With r²SCAN+rVV10, we obtain for hydroxyl-covered MgO(111) with a starting bridging OH coverage of 13.1 nm⁻², after ligand exchange of 1.1 OH per nm² for Br (0.92 nm² surface cell) (remark: from a provisional projection) a mean ICOHP of the intact back bonds to O before the modification (surface Mg bonded to 1 Br of the added atoms) of -1.42 eV and a mean ICOHP of the intact back bonds to O after the modification (surface Mg bonded to 1 Br of the added atoms) of -1.46 eV.

Calculations on the reaction AlHI2* → AlHI* + I* on Al-terminated NiAl(100) with RPBE//rev-vdW-DF2 (remark: this method puts whole depositions too far uphill) yield a reaction energy (each species adsorbed separately) of -0.59 eV.

With r²SCAN ΔSCF on r²SCAN+rVV10 geometries, we obtain for a C atom (in C8H24N4Ta; bonded to 3 H and N; one of 8 alike) of reacted Ta(NMe2)5 (split into C8H24N4Ta (on Mo) and C2H6N (on Mo)) on bare Mo(110) (coverage 0.89 per nm²) (remark: not checked against measurements; other products may be lower) an initial-state part of the C 1s shift (relative to C bonded to 3 H and N in gaseous Ta(NMe2)5, after adding the adsorbate-free surface's work function) of 1.57 eV.

Calculations on H interstitial defect in amorphous SnO2 (charge +1, H bonded to an O whose Sn neighbours lie at 2.12, 2.32, 2.43 Å, next O at 2.31 Å from the H) with r²SCAN (remark: a learned potential made the glass; this method's wavenumbers just missed their lab check) yield a harmonic O-H stretch wavenumber of 3576 cm-1, a O-H bond length of 0.976 Å and a Bader charge of H of 0.61 e.

Calculations on a C atom (bonded to O and 2 C; one of 2 alike) of intact adsorbed acetylacetone (enol) on fluorinated anatase TiO2(101) bearing F at 5.2 terminal and 5.2 bridging sites per nm² (coverage = 0.86/nm2) with HSE06 ΔSCF on r²SCAN+rVV10 geometries (remark: its lab check passed, but had no case like this; a bond of the surface opens) yield a core-level C 1s binding energy (from the vacuum level of the adsorbate-free surface, calibrated to one measured line) of 294.45 eV.

Calculations on one He atom in amorphous GeSe2 network (most stable location in one simulation box, center-to-nearest-atom distance in undisturbed glass: 3.28 Å, shortest contact: He···Se 3.29 Å) with rev-vdW-DF2 on r²SCAN+rVV10 geometries (remark: not checked against measurements; a learned potential made the glass) yield a solution energy (from the free gas, negative if bound) of -0.03 eV.

Calculations on the reaction O-H* + ZrCl4 → O-ZrCl3* + HCl (first ligand exchange) on chlorinated α-Al2O3(0001), with 5.1 terminal Cl and 5.1 bridging OH per nm² (1.37 nm² cell) with RPBE//r²SCAN+rVV10 (remark: not checked against measurements) yield an adsorption energy before reaction (negative if bound) of 0.92 eV, a reaction energy (from the separated reactants to the separated products) of 2.83 eV, a reaction energy (from the separated reactants to the separated products, at the best site found) of 3.36 eV and a reaction energy (from the separated reactants to the adsorbed products, before desorption) of 3.91 eV.

With ωB97M-V/SMD//B3LYP-D4, we obtain for the 1st TS of Sc-O scission in Sc2O3 wet etching (etchant HCl, water solvent, cluster model ScCl2(H2O)-OSc(OH)2(H2O)) (3 further explicit waters, etchant at 1 mol/L, its parts already together, a path on which the metal first binds the new group; at this point: Sc-Cl forms) a Sc-O Wiberg bond order (bond to the leaving group) of 0.52, an intrinsic atomic orbital charge on the central Sc of 1.15 e, an intrinsic atomic orbital charge on the leaving O of -0.82 e and a Sc-Cl Wiberg bond order (forming bond) of 0.16.

Calculations on interstitial Cr in HfO2 (space group P42/nmc) with r²SCAN (remark: this charge state isn't settled) yield a distance from the Cr atom to its nearest neighbour, O (charge -2) of 2.02 Å.

Calculations on F on O's site next to N on O's site in monoclinic ZrO2 (space group P21/c) (charge -1, spin 1/2, on the O site with 4 Zr at a mean 2.21 Å and the O site with 3 Zr at a mean 2.09 Å, about C1 symmetry, nucleus: Zr with 7 O at 2.06 to 2.30 Å, 5.7 Å from the atom with the most spin) with PBEsol on HSE06 geometries yield a net spin on the atom (in its Voronoi cell) of 0.015 electrons.

With RPBE on rescaled r²SCAN geometries, we obtain for (111) cleavage with La replacing Ir atoms at the fracture plane in cubic Ir (space group Fm-3m, no. 225) (3.91 La atoms/nm² (1 per 4 primitive surface cells), charge-neutral supercell, cleaved between atomic layers 2.22 Å apart) (remark: the same calculation in r2SCAN missed its lab check; may be of another magnetic state) a change in the relaxed work of separation per La atom (its segregation energy from the crystal to the new surface, negative if it embrittles) of -3.77 eV and a relative change in the relaxed work of separation (from the pure crystal's) of -55.6 %.

Calculations on a Zn atom (bonded to 4 O; 2.40 Å from the defect) at interstitial H (charge +1; as a hydroxyl; nearest metals Zn at 2.4 Å, Zn at 2.4 Å, Zn at 2.7 Å, In at 2.8 Å and Ga at 2.9 Å) in amorphous InGaZnO4 with a low mass density of 5.24 g cm⁻³ with r²SCAN (remark: such values missed their lab check; a learned potential made the glass; includes a lasting rearrangement of the glass; the sign means little, as η is near 1) yield a quadrupole coupling C_Q of ⁶⁷Zn of 26.0 MHz and a field-gradient asymmetry η of 0.90.